With ωB97M-V/C-PCM//B3LYP-D4 with no outer waters, we obtain for [Mn(H2O)6]^3+ + HO2^- <=> [Mn(HO2)(H2O)5]^2+ + H2O (aqueous) (ligand, in any protonation state: peroxide) (remark: the same calculation in ωB97M-V/SMD missed its lab check; spin-contaminated) a log10 of the stability constant at 25 °C of 46.8. Calculations on ligand substitution in water (C6H4O2²⁻ + [Bi(H2O)8]³⁺ ⇌ [Bi(C6H4O2)(H2O)3]⁺ + 5 H2O) (ligand, in any protonation state: catecholate) with r2SCAN-D4/SMD//B3LYP-D4 with 12 explicit outer waters (remark: the same calculation in ωB97M-V/SMD missed its lab check; the method's mean absolute error on like measurements is 1.9 log units) yield a log10 of the stability constant at 25 °C of 20.3. With ωB97M-V/SMD//B3LYP-D4 with no outer waters, we obtain for the aqueous equilibrium [Ag(CN)3]²⁻ + CN⁻ ⇌ [Ag(CN)4]³⁻ (ligand, in any protonation state: cyanide) (remark: this method missed its lab check; the method's mean absolute error on like measurements is 8.1 log units) a log10 of the stability constant at 25 °C of -1.6 and a standard reaction Gibbs energy at 25 °C of 9.2 kJ mol⁻¹. Calculations on the aqueous-phase conversion of [ZrF(H2O)7]³⁺ to [ZrF2(H2O)6]²⁺ by coordination of F⁻ and loss of H2O with ωB97M-V/SMD//B3LYP-D4 with 12 explicit outer waters plus a DLPNO-CCSD(T) correction found without them (remark: the same calculation in ωB97M-V/SMD missed its lab check; the method's mean absolute error on like measurements is 2.3 log units) yield a log10 of the stability constant at 25 °C of 11.0. With ωB97M-V/SMD//B3LYP-D4 with no outer waters, we obtain for the aqueous equilibrium [Cu(H2O)6]²⁺ + C4H4O5²⁻ ⇌ [Cu(C4H4O5)(H2O)5] + H2O (ligand, in any protonation state: L-malate) (remark: this method missed its lab check; the method's mean absolute error on like measurements is 8.1 log units) a log10 of the stability constant at 25 °C of 13.7 and a standard reaction Gibbs energy at 25 °C of -78.0 kJ mol⁻¹. Calculations on [Co(H2O)6]²⁺ + C7H6N2 ⇌ [Co(C7H6N2)(H2O)5]²⁺ + H2O in water (ligand, in any protonation state: benzimidazole) with ωB97M-V/SMD//B3LYP-D4 with 12 explicit outer waters (remark: this method missed its lab check; the method's mean absolute error on like measurements is 1.8 log units) yield a log10 of the stability constant at 25 °C of 4.5 and a standard reaction Gibbs energy at 25 °C of -25.8 kJ mol⁻¹. With DLPNO-CCSD(T)/CBS//B3LYP-D4 plus ωB97M-V/SMD solvation with no outer waters, we obtain for the aqueous equilibrium [Pb(H2O)6]²⁺ + HPO4²⁻ ⇌ [Pb(HPO4)(H2O)3] + 3 H2O (ligand, in any protonation state: phosphate) (remark: the same calculation in ωB97M-V/SMD missed its lab check; the method's mean absolute error on like measurements is 9.5 log units) a log10 of the stability constant at 25 °C of 16.7. Calculations on [In(H2O)6]3+ + C4H13N3 = [In(C4H13N3)(H2O)3]3+ + 3 H2O (aqueous) (ligand, in any protonation state: diethylenetriamine) with r2SCAN-D4/SMD//B3LYP-D4 with 12 explicit outer waters (remark: the same calculation in ωB97M-V/SMD missed its lab check; the method's mean absolute error on like measurements is 1.9 log units) yield a log10 of the stability constant at 25 °C of 13.1. Calculations on the reaction [In(H2O)6]³⁺ + CH5N ⇌ [In(CH5N)(H2O)5]³⁺ + H2O in aqueous solution (ligand, in any protonation state: methylamine) with ωB97M-V/SMD//B3LYP-D4 with no outer waters (remark: this method missed its lab check; the method's mean absolute error on like measurements is 8.1 log units) yield a log10 of the stability constant at 25 °C of 6.7 and a standard reaction Gibbs energy at 25 °C of -38.0 kJ mol⁻¹. With ωB97M-V/C-PCM//B3LYP-D4 with no outer waters, we obtain for [Sr(H2O)9]²⁺ + H3SiO4⁻ = [Sr(H3SiO4)(H2O)6]⁺ + 3 H2O (aqueous) (ligand, in any protonation state: silicate) (remark: the same calculation in ωB97M-V/SMD missed its lab check) a log10 of the stability constant at 25 °C of 7.7. With PBE0-D3(BJ)/SMD//B3LYP-D4 with no outer waters, we obtain for the reaction [Cr(NH3)3(H2O)3]³⁺ + NH3 ⇌ [Cr(NH3)4(H2O)2]³⁺ + H2O in aqueous solution (remark: the same calculation in ωB97M-V/SMD missed its lab check; the method's mean absolute error on like measurements is 8.8 log units) a log10 of the stability constant at 25 °C of 7.2. With LC-ωPBE-D3(BJ)/SMD//B3LYP-D4 with no outer waters, we obtain for the aqueous equilibrium [Au(H2O)2]⁺ + C3H4N2 ⇌ [Au(C3H4N2)(H2O)]⁺ + H2O (ligand, in any protonation state: pyrazole) (remark: the same calculation in ωB97M-V/SMD missed its lab check; the method's mean absolute error on like measurements is 8.8 log units) a log10 of the stability constant at 25 °C of 12.2. Calculations on the reaction [Fe(NH3)5(H2O)]³⁺ + NH3 ⇌ [Fe(NH3)6]³⁺ + H2O in aqueous solution with ωB97M-V/SMD//B3LYP-D4 with 12 explicit outer waters (remark: this method missed its lab check; the method's mean absolute error on like measurements is 1.8 log units) yield a log10 of the stability constant at 25 °C of 3.2 and a standard reaction Gibbs energy at 25 °C of -18.1 kJ mol⁻¹. Calculations on the aqueous equilibrium [Cr(H2O)6]³⁺ + C6H4O2²⁻ ⇌ [Cr(C6H4O2)(H2O)4]⁺ + 2 H2O (ligand, in any protonation state: catecholate) with ωB97M-V/SMD//B3LYP-D4 with 12 explicit outer waters (remark: this method missed its lab check; the method's mean absolute error on like measurements is 1.8 log units) yield a log10 of the stability constant at 25 °C of 22.7 and a standard reaction Gibbs energy at 25 °C of -129.7 kJ mol⁻¹. With ωB97M-V/SMD//B3LYP-D4 with no outer waters, we obtain for the aqueous equilibrium [Cu(C2H7NO)(H2O)4]²⁺ + C2H7NO ⇌ [Cu(C2H7NO)2(H2O)2]²⁺ + 2 H2O (ligand, in any protonation state: ethanolamine) (remark: this method missed its lab check; the method's mean absolute error on like measurements is 8.1 log units) a log10 of the stability constant at 25 °C of 8.2 and a standard reaction Gibbs energy at 25 °C of -47.0 kJ mol⁻¹. With r2SCAN-D4/SMD//B3LYP-D4 with 12 explicit outer waters, we obtain for the aqueous equilibrium [Ni(H2O)6]²⁺ + CH4N2S ⇌ [Ni(CH4N2S)(H2O)5]²⁺ + H2O (ligand, in any protonation state: thiourea) (remark: the same calculation in ωB97M-V/SMD missed its lab check; the method's mean absolute error on like measurements is 1.9 log units; a structure keeps a stray imaginary mode) a log10 of the stability constant at 25 °C of 2.5. With LC-ωPBE-D3(BJ)/SMD//B3LYP-D4 with no outer waters, we obtain for the aqueous equilibrium [Co(H2O)6]²⁺ + C6H5O⁻ ⇌ [Co(C6H5O)(H2O)5]⁺ + H2O (ligand, in any protonation state: phenolate) (remark: the same calculation in ωB97M-V/SMD missed its lab check; the method's mean absolute error on like measurements is 8.8 log units) a log10 of the stability constant at 25 °C of 9.2. Calculations on the reaction [Bi(H2O)8]³⁺ + C2H3N3 ⇌ [Bi(C2H3N3)(H2O)7]³⁺ + H2O in aqueous solution (ligand, in any protonation state: 1,2,4-triazole) with PBE0-D3(BJ)/SMD//B3LYP-D4 with no outer waters (remark: the same calculation in ωB97M-V/SMD missed its lab check; the method's mean absolute error on like measurements is 8.8 log units) yield a log10 of the stability constant at 25 °C of 0.4. Calculations on the reaction [Al(H2O)6]³⁺ + CH4N2O ⇌ [Al(CH4N2O)(H2O)5]³⁺ + H2O in aqueous solution (ligand, in any protonation state: urea) with PBE0-D3(BJ)/SMD//B3LYP-D4 with no outer waters (remark: the same calculation in ωB97M-V/SMD missed its lab check; the method's mean absolute error on like measurements is 8.8 log units) yield a log10 of the stability constant at 25 °C of 3.1. Calculations on [Hg(H2O)6]²⁺ + CH2N5⁻ = [Hg(CH3N5)(OH)(H2O)2]⁺ + 3 H2O (aqueous) (ligand, in any protonation state: 5-aminotetrazolate) with ωB97M-V/SMD//B3LYP-D4 with 12 explicit outer waters (remark: this method missed its lab check; the method's mean absolute error on like measurements is 1.8 log units) yield a log10 of the stability constant at 25 °C of 6.3 and a standard reaction Gibbs energy at 25 °C of -35.9 kJ mol⁻¹. With ωB97M-V/SMD//B3LYP-D4 with no outer waters, we obtain for the aqueous equilibrium [Fe(H2O)6]³⁺ + C3H4N2 ⇌ [Fe(C3H4N2)(H2O)5]³⁺ + H2O (ligand, in any protonation state: pyrazole) (remark: this method missed its lab check; the method's mean absolute error on like measurements is 8.1 log units) a log10 of the stability constant at 25 °C of 3.2 and a standard reaction Gibbs energy at 25 °C of -18.2 kJ mol⁻¹. Calculations on [Zn(H2O)6]²⁺ + HS⁻ = [Zn(HS)(H2O)4]⁺ + 2 H2O (aqueous) (ligand, in any protonation state: sulfide) with r2SCAN-D4/SMD//B3LYP-D4 with no outer waters (remark: the same calculation in ωB97M-V/SMD missed its lab check; the method's mean absolute error on like measurements is 8.8 log units) yield a log10 of the stability constant at 25 °C of 13.1. With r2SCAN-D4/SMD//B3LYP-D4 with no outer waters, we obtain for the binding of the H2NSO3⁻ anion to [Zn(H2O)6]²⁺ yielding [Zn(H2NSO3)(H2O)5]⁺ + H2O in water (ligand, in any protonation state: sulfamate) (remark: the same calculation in ωB97M-V/SMD missed its lab check; the method's mean absolute error on like measurements is 8.8 log units) a log10 of the stability constant at 25 °C of 2.6. Calculations on the reaction [Mo(H2O)6]³⁺ + NH3 ⇌ [Mo(NH3)(H2O)5]³⁺ + H2O in aqueous solution with ωB97M-V/C-PCM//B3LYP-D4 with no outer waters (remark: the same calculation in ωB97M-V/SMD missed its lab check) yield a log10 of the stability constant at 25 °C of 9.6. Calculations on the inner-sphere complexation of [AlF(H2O)5]²⁺ with F⁻ in water to give [AlF2(H2O)4]⁺ and H2O with ωB97M-V/C-PCM//B3LYP-D4 with no outer waters (remark: the same calculation in ωB97M-V/SMD missed its lab check) yield a log10 of the stability constant at 25 °C of 29.0. Calculations on the reaction [Cu(H2O)6]²⁺ + C2H8N2 ⇌ [Cu(C2H8N2)(H2O)3]²⁺ + 3 H2O in aqueous solution (ligand, in any protonation state: ethylenediamine) with LC-ωPBE-D3(BJ)/SMD//B3LYP-D4 with no outer waters (remark: the same calculation in ωB97M-V/SMD missed its lab check; the method's mean absolute error on like measurements is 8.8 log units) yield a log10 of the stability constant at 25 °C of 22.7. With DLPNO-CCSD(T)/CBS//B3LYP-D4 plus ωB97M-V/SMD solvation with no outer waters, we obtain for the reaction [Zn(H2O)6]²⁺ + C2H8N2 ⇌ [Zn(C2H8N2)(H2O)4]²⁺ + 2 H2O in aqueous solution (ligand, in any protonation state: ethylenediamine) (remark: the same calculation in ωB97M-V/SMD missed its lab check; the method's mean absolute error on like measurements is 9.5 log units) a log10 of the stability constant at 25 °C of 11.9. With r2SCAN-D4/SMD//B3LYP-D4 with no outer waters, we obtain for the aqueous equilibrium [Co(C3H2O4)(H2O)4] + C3H2O4²⁻ ⇌ [Co(C3H2O4)2(H2O)2]²⁻ + 2 H2O (ligand, in any protonation state: malonate) (remark: the same calculation in ωB97M-V/SMD missed its lab check; the method's mean absolute error on like measurements is 8.8 log units) a log10 of the stability constant at 25 °C of 10.6. With ωB97M-V/SMD//B3LYP-D4 with 12 explicit outer waters, we obtain for [Cu(H2O)6]²⁺ + S2O3²⁻ = [Cu(S2O3)(H2O)3] + 3 H2O (aqueous) (ligand, in any protonation state: thiosulfate) (remark: this method missed its lab check; the method's mean absolute error on like measurements is 1.8 log units) a log10 of the stability constant at 25 °C of 8.3 and a standard reaction Gibbs energy at 25 °C of -47.3 kJ mol⁻¹. With ωB97M-V/SMD//B3LYP-D4 with no outer waters, we obtain for the reaction [In(NH2OH)2(H2O)4]³⁺ + NH2OH ⇌ [In(NH2OH)3(H2O)3]³⁺ + H2O in aqueous solution (ligand, in any protonation state: hydroxylamine) (remark: this method missed its lab check; the method's mean absolute error on like measurements is 8.1 log units) a log10 of the stability constant at 25 °C of 2.8 and a standard reaction Gibbs energy at 25 °C of -16.1 kJ mol⁻¹. With PBE0-D3(BJ)/SMD//B3LYP-D4 with no outer waters, we obtain for [Fe(C2H5NO2)(OH)(H2O)4]²⁺ + C2H4NO2⁻ = [Fe(C2H4NO2)2(H2O)2]⁺ + 3 H2O (aqueous) (ligand, in any protonation state: glycinate) (remark: the same calculation in ωB97M-V/SMD missed its lab check; the method's mean absolute error on like measurements is 8.8 log units) a log10 of the stability constant at 25 °C of 17.3. Calculations on the binding of the NO3⁻ anion to [Cu(H2O)6]²⁺ yielding [Cu(NO3)(H2O)5]⁺ + H2O in water (ligand, in any protonation state: nitrate) with ωB97M-V/SMD//B3LYP-D4 with no outer waters (remark: this method missed its lab check; the method's mean absolute error on like measurements is 8.1 log units) yield a log10 of the stability constant at 25 °C of 2.1 and a standard reaction Gibbs energy at 25 °C of -12.2 kJ mol⁻¹.